Calculated properties

Within r²SCAN+SOC, iron digermanide (FeGe₂) (Fm-3m) is found to have a magnetic anisotropy constant of 0.49 MJ/m³ and a magnetic anisotropy energy of 0.15 meV per magnetic atom. Within DFT-r2SCAN, Ag₂IrMg₃ (Cmmm) is found to have a field gradient Vzz (Ir) of 4.59 ×10²¹ V/m², a field gradient's asymmetry (Ir) of 0.20, a quadrupole coupling size (Ir) of 90.6 MHz and a highest NQR line (Ir) of 45.6 MHz.